formula	space group	method	Cr NQCC (absolute value) [MHz]	max. NQR freq. (Cr) [MHz]
CrP4V	Cm	r2SCAN	18.6	9.37